First-principles data

Hf2ZnC in P63/mmc; PBEsol; mean density of states in a window of roughly ±0.2 eV centred on E_F 0.620 states/eV per atom; Voigt–Reuss–Hill shear modulus 70.62 GPa; aggregate Young's modulus Y (VRH) 179.8 GPa; C11 274.4 GPa; C12 94.01 GPa; C13 62.58 GPa
Zr4C3N in Pm-3m; r2SCAN; mean density of states in a window of roughly ±0.2 eV centred on E_F 0.188 states/eV per atom
TiNbP2 in P-3m1; LDA; mean density of states in a window of roughly ±0.2 eV centred on E_F 0.830 states/eV per atom; mean magnitude of the group velocity on the Fermi surface 3.000 10⁵ m/s
TaNbP2 in Pmm2, -1.5% (010) biaxial strain; PBEsol; mean density of states in a window of roughly ±0.2 eV centred on E_F 0.109 states/eV per atom; energy relative to the unstrained structure 7.372 meV/atom; average in-plane stress (tensile positive) -5.163 GPa